r2SCAN meta-GGA gives CaNb2O4 (Pbcm) an electron Fröhlich coupling constant of 0.735, a polaronic binding energy of a conduction electron of 42 meV, a polaronic electron mass of 1.2 mₑ, a hole Fröhlich coupling constant of 0.627, a hole polaron binding energy of 36 meV and a hole polaron effective mass of 0.76 mₑ. r2SCAN meta-GGA predicts that neodymium oxysulphide (P-3m1) has an electron Fröhlich coupling constant of 1.67, a polaronic binding energy of a conduction electron of 95 meV, a polaronic electron mass of 0.89 mₑ, a hole Fröhlich coupling constant of 2.46, a hole polaron binding energy of 142 meV and a hole polaron effective mass of 2.5 mₑ. r2SCAN+rVV10 and r2SCAN gives Ga2S2Te (I41md) an electron Fröhlich coupling constant of 0.668, a polaronic binding energy of a conduction electron of 21 meV, a polaronic electron mass of 0.45 mₑ and an average energy of the polar longitudinal-optic modes of 32 meV. r2SCAN+rVV10 and r2SCAN gives cotunnite-type tin dichloride (Pnma) an electron Fröhlich coupling constant of 5.39, a polaronic binding energy of a conduction electron of 134 meV, a hole Fröhlich coupling constant of 5.43, a hole polaron binding energy of 139 meV and an average energy of the polar longitudinal-optic modes of 23 meV. r2SCAN meta-GGA predicts that Bi2BrO4Sm (P4/mmm) has an electron Fröhlich coupling constant of 1.46, a polaronic binding energy of a conduction electron of 63 meV, a polaronic electron mass of 0.36 mₑ, a hole Fröhlich coupling constant of 2.94, a hole polaron binding energy of 132 meV and an average energy of the polar longitudinal-optic modes of 43 meV. r2SCAN meta-GGA predicts that CdNaO4V (Cmcm) has an electron Fröhlich coupling constant of 7.07, a hole Fröhlich coupling constant of 4.94, a hole polaron binding energy of 213 meV, a hole polaron effective mass of 6.5 mₑ and an average energy of the polar longitudinal-optic modes of 40 meV. r2SCAN+rVV10 and r2SCAN predicts that Br6CdK4 (R-3c) has an electron Fröhlich coupling constant of 3.27, a polaronic binding energy of a conduction electron of 68 meV, a polaronic electron mass of 0.88 mₑ and an average energy of the polar longitudinal-optic modes of 20 meV. r2SCAN+rVV10 and r2SCAN gives HgZn3Te4 (Pmn21) an electron Fröhlich coupling constant of 0.278, a polaronic binding energy of a conduction electron of 5.1 meV, a polaronic electron mass of 0.094 mₑ, a hole Fröhlich coupling constant of 0.604, a hole polaron binding energy of 11 meV and an average energy of the polar longitudinal-optic modes of 18 meV.